Computed values

compound	space group	system	method	remark	result
CoPt2TiGe2	No. 187	-	r2SCAN	-	DOS near E_F (about ±0.2 eV) 0.599 states/eV per atom; DOS spin polarization near E_F -9.78 %; largest local magnetic moment (spin contribution) 1.670 μ_B
In2Au	No. 140	-	r2SCAN	-	DOS near E_F (about ±0.2 eV) 0.366 states/eV per atom
BiDyBa2O6	No. 225	at a pressure of 4 GPa	r2SCAN	-	DOS near E_F (about ±0.2 eV) 0.332 states/eV per atom; DOS spin polarization near E_F -97.51 %; largest local magnetic moment (spin contribution) 4.940 μ_B
A15 trimolybdenum silicide	No. 223	-3% (001) biaxial strain	LDA	doubtful	DOS near E_F (about ±0.2 eV) 0.488 states/eV per atom